Computed values

formula & space group & system & method & calculated energy gap [eV] \\
\hline
HfAgScS$_4$ & Imma & - & SCAN & 0.95 \\
SnAuScS$_4$ & Imma & - & GGA-PBEsol & 0.00 \\
CoRu$_2$Sc$_3$ & - & (110) surface slab, about 9 Å thick ({110} on the underlying cubic axes) & HSE & 0.00 \\
GaAlNiIr$_2$Zr$_3$Mg & Pm & - & HISS & 0.00 \\
MnZr$_2$Hf$_3$ & Cmmm & (1 0 0)-oriented surface, 7.3 Å film & GGA-PBEsol & 0.00 \\
CoHfSi$_3$ & Cmmm & (1 0 0)-oriented surface, 5.7 Å film & vdW-DF-cx & 0.00 \\
CsCaHF2 & P4/mmm & - & HSE & 5.58 \\
Zn$_2$AgPd$_6$ & Fmmm & - & GGA-PBEsol & 0.00 \\
TiSc$_2$As$_3$ & I4/mmm & - & WC & 0.00 \\
IrRu$_2$Si$_3$ & P4/mmm & (1 0 1)-oriented surface, 8.4 Å film & GGA-PBEsol & 0.00 \\
Nb$_2$TiC & P6$_3$/mmc & (10$\bar{1}$0)-oriented surface, 13.3 Å film & r²SCAN+SOC & 0.00 \\
AlSc$_6$N$_7$ & C2/m & - & r²SCAN+D3(BJ) & 0.54 \\